Computed values

With r2SCAN+rVV10, we obtain for K₃Np₃HfS₈ (space group R3̄m) a depth of the opposite-spin VBM below the overall VBM of 2.16 eV and a width of the fully spin-polarized energy window above the CBM of 0.42 eV. Calculations on Ni₆Zn₂N (space group P4/mmm) with r2SCAN yield a magnetic moment per atom of 0.14 μ_B/atom.